Calculated properties

- reaction Si2H6* → 2 SiH3* on Si-terminated Mo3Si(110) precovered with 5.9 I per nm², slab area 1.35 × 10⁻¹⁴ cm² per cell: rev-vdW-DF2 (remark: the layer rearranges into a higher form than its reference, and a lower one may exist) silicon–silicon distance in the transition structure (bond being broken) 2.66 angstrom, modulus of the imaginary harmonic frequency of the transition structure on a rigid slab 214 cm-1, net adsorbate charge at the transition state from Bader analysis -0.12 e, ZPE difference between transition state and initial state -0.05 eV